{"formula": "reactant-side complex (gas-phase ligand exchange, BHBr2 + AlH3 → BH2Br + AlH2Br)", "case": "S = 0", "xc": "ωB97X-D3(BJ)", "d(Al–Br) for the bond formed by the reaction [Å]": 3.60, "Mayer bond order of the Al–Br bond formed in the reaction": 0.04}